Q: What does SevenNet-0 (machine-learned potential) give for Pb2RuTiO6 [I4/m]?
A: The formation enthalpy is -1.65 eV atom⁻¹.

Q: What does DFT (r2SCAN) give for Sr2TiRuO6 [I4/m]?
A: The formation enthalpy is -2.77 eV atom⁻¹.

Q: What does PET-OMat-S (machine-learned potential) give for BaCa2Sb2 [P-3m1]?
A: The formation enthalpy is -1.05 eV atom⁻¹.

Task: estimate the PET-OMAD-S (machine-learned potential) result for AuPS$_{4}$ [I$\bar{4}$, tetragonal] (remark: doubtful: it relaxed to a cell whose proportions differ from the given one's by over 8%).
Answer: formation enthalpy -0.07 eV atom⁻¹

Q: What does WC give for Pb2SnTiO6 [P4/mmm] (remark: doubtful: it includes the strain energy of another functional's geometry)?
A: The formation enthalpy is -1.86 eV atom⁻¹.

Task: estimate the DFT-PBE result for Ti$_{2}$NbCAs$_{2}$ [P3m1, trigonal] (remark: doubtful: it includes the strain energy of another functional's geometry).
Answer: formation enthalpy -0.68 eV atom⁻¹

Q: What does DFT-PBE give for Co$_{7}$Ir$_{3}$ [P3m1, trigonal]?
A: The formation enthalpy is 0.05 eV atom⁻¹.

Q: What does LAK give for ScSbO$_{3}$ [R3m, rhombohedral] (remark: doubtful: it includes the strain energy of another functional's geometry)?
A: The formation enthalpy is -2.68 eV atom⁻¹.

Task: estimate the revPBE result for ordered AgCl$_{0.5}$Br$_{0.5}$ [P4/nmm, tetragonal].
Answer: formation enthalpy -0.36 eV atom⁻¹

Q: What does DFT-PBE give for ordered AgTa$_{0.5}$Nb$_{0.5}$O$_{3}$ [R$\bar{3}$, rhombohedral] (remark: doubtful: it includes the strain energy of another functional's geometry)?
A: The formation enthalpy is -1.94 eV atom⁻¹.

Q: What does PBE+D3 give for BiSbSe$_{2}$Cl$_{2}$ [P2$_{1}$/m, monoclinic]?
A: The formation enthalpy is -0.63 eV atom⁻¹.

Q: What does PET-OMat-S (machine-learned potential) give for InSb [P6$_{3}$/mmc, hexagonal]?
A: The formation enthalpy is 0.05 eV atom⁻¹.
Experiment gives InSb (zincblende, F-43m) a formation enthalpy of -30.5 kJ/mol, or -0.158 eV/atom (300 K).

Task: estimate the DFT (r2SCAN) result for LiFeSb [P4/nmm].
Answer: formation enthalpy -0.27 eV atom⁻¹

Task: estimate the TPSS result for TiMoN [P3m1, trigonal].
Answer: formation enthalpy -0.86 eV atom⁻¹

Task: estimate the PET-OMat-S (machine-learned potential) result for Ta$_{5}$N$_{6}$ [P6$_{3}$/mcm, hexagonal].
Answer: formation enthalpy -1.19 eV atom⁻¹

Q: What does PET-MAD-S 1.6+D3(BJ) (machine-learned potential) give for CdHgS2 [P3m1] (P3m1 order with 17% unlike pairs)?
A: The formation enthalpy is -0.56 eV atom⁻¹.

Task: estimate the PET-OMAD-S (machine-learned potential) result for W$_{4}$PI [P4mm, tetragonal] (remark: doubtful: it includes the strain energy of another functional's geometry).
Answer: formation enthalpy 0.21 eV atom⁻¹

Q: What does r²SCAN+rVV10 give for AgPbSn [Fmmm, orthorhombic] (remark: doubtful: it includes the strain energy of another functional's geometry)?
A: The formation enthalpy is 0.06 eV atom⁻¹.

Q: What does DFT-PBE give for InBi [R$\bar{3}$m, rhombohedral]?
A: The formation enthalpy is 0.07 eV atom⁻¹.

Q: What does SevenNet-0 (machine-learned potential) give for ordered Ge$_{0.5}$Sn$_{0.5}$O$_{2}$ [I4$_{1}$md, tetragonal]?
A: The formation enthalpy is -1.63 eV atom⁻¹.

Task: estimate the DFT-PBE result for Nb2Se5 [C2/m] (remark: doubtful: it includes the strain energy of another functional's geometry).
Answer: formation enthalpy -0.41 eV atom⁻¹

Q: What does MS2 give for Sr2NbAuO6 [Fm-3m] (remark: doubtful: it includes the strain energy of another functional's geometry)?
A: The formation enthalpy is -2.08 eV atom⁻¹.

Task: estimate the PET-OMat-S (machine-learned potential) result for Hf$_{6}$BSn$_{2}$ [P$\bar{6}$2m, hexagonal].
Answer: formation enthalpy -0.37 eV atom⁻¹

Task: estimate the optB86b-vdW result for MoFe2Al [I4/mmm].
Answer: formation enthalpy -0.24 eV atom⁻¹